{"formula": "α-cristobalite SiO2(101) with 4.9 single silanols per nm²", "case": "band of the Hf-N stretch of NH bonded to Hf and N (mixed with the motion of the slab's own bonds; one mode per cell) at the reacting site after the step O-HfCl3* + Me2NNH2 → O-HfCl2(NHNMe2)* + HCl (earlier: HfCl4 binds at O-H and loses Cl as HCl), 1.6 nm² cell", "xc": "r2SCAN+rVV10", "remark": "the product may have lower forms", "mean bond length ⟨r⟩ of the stretching bonds [Å]": 1.995, "Cartesian harmonic force constant k coupling the two atoms along their bond [eV/Å²]": 22.0}